Computed values

With PBEsol on HSE06 geometries, we obtain for the N-Al pair (N_{O}–Al_{Zr}) in ordered Hf0.5Zr0.5O2 (No. 7) (polar orthorhombic phase, Hf and Zr in alternate (001) planes, charge +3, spin 1/2, on the O site with 1 Hf and 2 Zr at a mean 2.11 Å, about C1 symmetry, nucleus: N with 2 O at 1.32 to 1.35 Å and 1 Al at 1.94 Å, part of the defect and with the most spin) an a_iso(¹⁴N) of 27.3 MHz, a ¹⁴N anisotropic hyperfine constant b (A∥ = a + 2b) of 30.9 MHz, a C_Q(¹⁴N) of 4.74 MHz and a local spin population from Voronoi analysis of 0.521 electrons.

With r2SCAN+rVV10, we obtain for the etch step (*O)3SiF + HF(g) + HF(g) → (*O)2SiF2 + *OH + HF(g) (HF breaking the Si-O back bond, with a second HF as the proton's relay) on SiO2 (amorphous, F coverage 4.1 nm⁻²) (Si site, starting coordination 1 F (1.56 Å) + 3 O (1.61, 1.62, 1.64 Å), rupture of the 1.64 Å bond, lateral cell area 1.45 nm²) (remark: this method missed its lab check on barriers; one patch of a glass that a learned potential made; one site of one small amorphous model; the surface is metastable, as it has a lower form) an activation energy E_a with respect to the adsorbed reactant state of 0.97 eV, a ΔE‡ measured from the separated reactants of 0.10 eV, a reverse activation energy relative to the adsorbed products of 1.74 eV and an effective barrier (largest energy rise from an earlier to a later state along the pathway, including desorption) of 0.97 eV.

With PBE0-D3(BJ)/SMD//B3LYP-D4, we obtain for the Si-O bond-breaking step in wet etching of a silylated oxide or low-k film by aqueous OH⁻ (cluster model Si(CH2Cl)(CH3)2-OSiH3) (associative attack at 1 molar etchant, with 3 more water molecules included explicitly) (remark: this method missed its lab check) an activation free energy at 25 °C (largest rise from the reactants or any earlier minimum) of 70.9 kJ/mol and a log10 of the per-bond transition state theory rate in s⁻¹ at 25 °C in 1 M etchant of 0.4.

Calculations on As on N's site next to B on Ga's site in wurtzite GaN (P63mc) (charge +1, Cs symmetry, local vibrational mode: the highest of 7) with PBEsol at r2SCAN's lattice yield a wave number within the harmonic approximation of 814 1/cm.

With LAK with a full core hole on r2SCAN geometries, we obtain for an O atom (neighbours Zn at 1.86 Å (which has 4 O), Zn at 1.88 Å (4 O), Zn at 1.91 Å (4 O)) in amorphous Ga-Zn oxide (Ga:Zn = 1:2) (defect-free, quenched sample 6, 1 eV broadening, energy scale calibrated to ZnO's measured peak) (remark: not checked against measurements; a learned potential made the glass) an absorption cross-section at the only O K-edge peak of 0.96 Mb.

Calculations on interstitial H near the HfO2/GaAs(110) interface (0.2 Å into the GaAs from interface 2, the lower (110) face of GaAs against HfO2, bonded to 1 O at charge +1, bonded to 2 Hf at charge -1) with HISS (remark: one site in one model; one charge is only metastable; its depth differs with its charge; the same calculation in HSE06 missed its lab check) yield a (0/-1) charge transition level above the VBM of GaAs of -0.14 eV.

Calculations on vacancy-assisted Os migration in Hf (No. 194) (Hf-site substitutional–vacancy pair, vacancy also on the Hf site) with r²SCAN (remark: this method missed its lab check on differences between solutes) yield a Q with thermal equilibrium vacancies of 3.39 eV and an activation energy for diffusion with a frozen-in vacancy concentration of 0.87 eV.

With PBEsol ΔSCF on r2SCAN+rVV10 geometries, we obtain for a Hf atom (in C16H41HfN4; bonded to 4 N, and to O of the surface) of reacted Hf(NEt2)4 (turned into C16H41HfN4 (with H from the slab, on O)) on HfO2(-111) (monoclinic, hydroxylated, 2.3 terminal OH nm⁻² + 2.3 bridging OH nm⁻²) (adsorbed at an areal density of 0.57/nm²) (remark: not checked against measurements; other products may be lower; less sure for a transition metal in a compound) a core-level Hf 4f7/2 binding-energy shift (relative to Hf bonded to 4 N in gaseous Hf(NEt2)4) of -0.01 eV.